At the DFT (PBEsol) level, an Ag1 Au1 In2 O4(11-20) slab [No. 187] (film thickness 8.2 Å) shows a calculated band gap of 0.00 eV.